First-principles data

At the LAK on r²SCAN geometries level, an O atom (bonded to 3 Ga; 2.81 Å from the defect) at interstitial H (charge -1; as a hydroxyl; nearest metals Zn at 2.4 Å, Ga at 2.5 Å, Ga at 2.5 Å, In at 2.7 Å and Zn at 3.2 Å) in amorphous InGaZnO4 (remark: such values missed their lab check; a learned potential made the glass; metals trap two of the electrons, and in HSE06 such forms are almost never as stable as charge +1; includes a lasting rearrangement of the glass) shows a ¹⁷O C_Q of 4.36 MHz.
At the r²SCAN+rVV10 level, the reaction Si-O + H2 → Si-H + H-O of one molecule with one Si-O bond in a-SiO2 (for one representative 1.63 Å Si–O bond, attacked Si coordinated by 4 O, leaving O by 2 Si, Si–O–Si angle 142°) (remark: barely checked against measurements; a learned potential made the glass; probably about 0.2 eV too low, to judge by coupled cluster on molecules) shows an energy of the activated complex relative to the free gas and the bare glass of 2.68 eV and an E_act with respect to the molecule's most favorable state next to the bond of 2.80 eV.